DFT results

With GGA-PBEsol, we obtain for Ag2Zn4AlGaO8 (Amm2) (remark: doubtful: it relaxed to a cell whose proportions differ from the given one's by over 8%) an enthalpy of mixing ΔH_mix from the I-42m end members AgZn2AlO4 and AgZn2GaO4 of 0.757 meV/atom.